DFT results

LiNiF4 in Cmmm | SevenNet-0 (machine-learned potential) (remark: without LO-TO splitting) | highest Γ-point phonon frequency 467 1/cm
Al$_{4}$Te$_{2}$SeS in P3m1, no. 156, +3% biaxial strain in the (0001) plane | CHGNet 0.3.0+D3(BJ) (machine-learned potential) (remark: without LO-TO splitting) | highest Γ-point phonon frequency 359 1/cm
PtCoCuAl in P4mm, no. 99 | PET-OMat-S (machine-learned potential) (remark: without LO-TO splitting) | highest Γ-point phonon frequency 304 1/cm
In$_{2}$GaAlSe$_{6}$ in P-6m2, no. 187 | SevenNet-l3i5 (machine-learned potential) (remark: without LO-TO splitting) | highest Γ-point phonon frequency 332 1/cm